Task: estimate the r2SCAN result for rhombohedral Al5N2As3 (space group R3m, rhombohedral) (remark: doubtful: two programs disagree under PBEsol).
Answer: lattice parameter c 45.41 Å

Task: estimate the r2SCAN result for rhombohedral SnLa2SrO6 (space group R-3, rhombohedral) (-3% [11-20] uniaxial strain).
Answer: lattice parameter c 14.52 Å, D_calc 6.232 g/cc, ⟨d_NN⟩ 2.157 Å, shortest Sr–X distance (X in the first shell) 2.418 Å, maximum first-shell bond length around strontium 2.478 Å and average Poisson strain 0.969 %

Q: What does r2SCAN give for tetragonal Al2CuAgTe4 (space group I-4, tetragonal) ((100) biaxial strain, ε = +2%)?
A: The lattice parameter c is 12.36 Å, the D_calc is 5.184 g/cc, the ⟨d_NN⟩ is 2.645 Å, the shortest Te–X distance (X in the first shell) is 2.613 Å, the maximum first-shell bond length around tellurium is 2.786 Å and the ε_⊥ (normal to the (100) plane) is -2.392 %.

Q: What does HSE06 give for rhombohedral Cd3BeTeS3 (space group R3m, rhombohedral) (remark: doubtful: two programs disagree under PBEsol)?
A: The lattice parameter c is 10.23 Å.